O vacancy near the interface of SiO2 on a Si0.75Ge0.25(110) layer strained to the Si lattice, 3.4 Å deep in amorphous SiO2 from interface 2, site coordinated to 2 Si, EF = 0 measured from the Si0.75Ge0.25 VBM, molecular O2 reference
functional: r²SCAN
remark: one site in one model; not checked against measurements
E_form(q = +2): 6.58 eV
E_form(q = 0): 5.33 eV

α-cristobalite SiO2(101) terminated by 4.9 non-geminal single silanol groups per nm², reaction O-InMe2* + O3 → O-InMe(OOOMe)* (oxidant's insertion; following O-H* + InMe3 → O-InMe2* + CH4; the grafted In is bonded to one O and one OH of the surface), 1.63 nm² surface cell
functional: r²SCAN+rVV10
d(In-O) of the new bond, product: 2.13 Å
d(C-O) of the new bond, product: 1.44 Å

B-substituted wurtzite Al0.75Sc0.25N (8.33% cation-site substitution), σ = 0, single SQS configuration, Al32Sc12B4N48
functional: r²SCAN+rVV10
remark: this method missed its lab check
k_t²: 16.1 %

amorphous HfO2 film surface with an areal OH density of 6.7/nm², reaction C6H11* + H2 → C6H12 + H* at a full inhibitor layer of 3-hexyne (bound by hexyne + H* → C6H11*; 2.5 per nm²), 1.19 nm² supercell
functional: r²SCAN+rVV10
remark: this method missed its lab check on layers' densities and losses; a higher saddle may lie on the way; one patch of a glass that a learned potential made
activation barrier from the adsorbed state: 2.95 eV
transition-state energy relative to the separated reactants: 2.83 eV

the gas-phase dissociative ionization e⁻ + AlMe2(NH3) → AlMe2⁺ + NH3 + 2 e⁻
functional: CCSD(T)//ωB97X-D3(BJ)
remark: not checked against measurements
thermochemical threshold at 0 K: 7.04 eV

indium gallium oxide (amorphous, 1 In per 5 Ga), Ga atom (bonded to 4 O; to 5 O without the defect; 2.30 Å from the defect) at an O vacancy holding one H (charge +1; as H on metal; the missing O was bonded to 3 Ga; nearest metals Ga at 1.9 Å, Ga at 2.1 Å, Ga at 2.3 Å, In at 3.0 Å and Ga at 3.4 Å)
functional: r²SCAN
remark: not checked against measurements; a learned potential made the glass; without the cell's charged background, about 0.2 eV higher per unit of positive charge; with the core hole its sign may differ
initial-state ΔBE(Ga 1s) vs. the Ga mean in the defect-free film: 1.00 eV
initial-state ΔBE(Ga 1s) vs. the same atom without the defect: 0.53 eV

CCl3 + I⁻ channel of DEA to gaseous CCl3I
functional: PBE0-D3(BJ)//ωB97X-D3(BJ)
remark: not checked against measurements
thermochemical threshold at 0 K: -1.46 eV

clean tungsten (110) surface, ordered monolayer of the carboxylic acid C12H24O3 (R-COOH → RCOO* + ½ H2, R = 11-hydroxyundecyl)
functional: r²SCAN+rVV10 on rev-vdW-DF2 geometries
remark: not checked against measurements; a small difference, which magnifies errors; at one density or more, a carboxylate has bent over, and binds through its carbon too
reaction energy ΔEr per molecule inserted into the monolayer (from 3.54 to 4.04 molecules/nm², negative if downhill): -2.2 eV